DFT results

formula, space group, method, remark, calculated band gap [eV], lab value
rhombohedral KAg3Sn4Si6As12, R3m, r²SCAN+rVV10, -, 0.25, -
rhombohedral Cu3AsS3, R3c, HSE06 hybrid DFT, -, 1.91, Cu3AsS3 (phase not stated): band gap 1.0 eV
CoAsTe, Pmn21, r²SCAN+rVV10, -, 0.00, -
Rb6Bi2O, R-3, HSE06 hybrid DFT, -, 0.41, -
orthorhombic PtC2O2Cl2, Pma2, HSE06 hybrid DFT, -, 3.46, -
cubic Li2Pb2O3, I213, HSE06 hybrid DFT, -, 2.19, -
monoclinic Ca2IrNbO6, P21/c, HSE06 hybrid DFT, -, 2.52, -
cubic AuIn5S8, F-43m, HSE06 hybrid DFT, -, 0.61, -
orthorhombic ordered Ba0.5Sr0.5VO3, Cmc21, r²SCAN+U, -, 0.21, -
trigonal KMoO2F, P3121, DFT-LDA, -, 0.00, -
trigonal Be9Sn4Te13, P3m1, r²SCAN+rVV10, -, 0.00, -
rhombohedral Ag3Cd3Ga11Te20, R3, HSE06 hybrid DFT, -, 1.77, -
NaTlSe, F-43m, r²SCAN+rVV10, -, 0.91, -
tetragonal RuGa3, P42/mnm, HSE06 hybrid DFT, -, 0.80, -
orthorhombic ordered Ga0.5Al0.5F3, Imma, r2SCAN meta-GGA, -, 7.47, -
cubic Zn2S, Pa-3, HSE06 hybrid DFT, -, 0.00, -
trigonal BaRe2O8, P31m, HSE06 hybrid DFT, -, 5.65, -
monoclinic Zn6GaAlSb4Te5, P21, G0W0 with spin-orbit coupling, -, 1.69, -
orthorhombic Tl4BaS7, Pmn21, HSE06 hybrid DFT, -, 1.68, -
rhombohedral Cs5InPb8, R-3m, evGW0, -, 0.92, -
CdInAlTe4, I-4, r²SCAN+rVV10, -, 1.70, -
rhombohedral ErLuTe2, R-3m, DFT (PBEsol), 4f levels left out, 0.00, -
PbDyBi3Si3O13, P-3, HSE06 hybrid DFT, 4f levels left out, 4.86, -
orthorhombic MnSnN2, Pna21, r2SCAN meta-GGA, -, 0.26, -